According to r2SCAN ΔSCF on r2SCAN+rVV10 geometries, a surface N atom (bonded to H and Si, and to Ir of the adsorbate; accepting an H bond from N; 0.2 Å above the adsorbate-free surface's top heavy atom) beside the adsorbed product of the step N-H* + Ir(acac)3 → N-Ir(acac)2* + Hacac on β-Si3N4(0001) termination carrying 6.0 NH2 + 6.0 NH per nm² (coverage 0.67 per nm²) (remark: its lab check passed, but had no case like this; the product may have lower forms) has a N 1s binding energy (referenced to the vacuum level of the adsorbate-free surface, calibrated to one measured line) of 400.25 eV, a ΔBE(N 1s) vs. the substrate peak of -0.17 eV, a N 1s initial-state shift vs. the substrate line of -0.08 eV and a final-state contribution to the N 1s core-level shift relative to the substrate peak of -0.09 eV.